{"formula": "H6AlO4Br", "sg": "C2/c", "case": "S substituting for Br, 1 in 4", "xc": "DFT-PBEsol", "substitutional energy [eV]": 2.99}
{"formula": "Ba₂Au₃SnSb₄", "sg": "C222", "case": "calcium substituting for barium (Ca_Ba), 1 in every 6 substituted", "xc": "r²SCAN+rVV10", "remark": "doubtful: it includes the strain energy of another functional's geometry", "substitutional energy [eV]": 1.30}